Calculated properties

We ran DFT (r2SCAN) on MoP4Zr in Cm, #8 and found that its net magnetic moment is 0.00 μB per atom. We ran r2SCAN+rVV10 on F4O2V3 in Pbcn, #60 and found that its theoretical least direct gap is 0.33 eV.